HSE06 ΔSCF on r2SCAN+rVV10 geometries predicts that a Cl atom (in ClH2NOV; bonded to V) of the adsorbed product of the step O-VOCl2* + NH3 → O-VOCl(NH2)* + HCl (earlier: VOCl3 binds at O-H and loses Cl as HCl) on α-cristobalite SiO₂(101) surface with 4.9 single silanol groups per nm² (areal coverage of 0.61 per square nanometer) (remark: not checked against measurements; the product may have lower forms) has a core-level Cl 2p3/2 binding-energy shift (relative to Cl bonded to V in gaseous VOCl3) of -1.26 eV.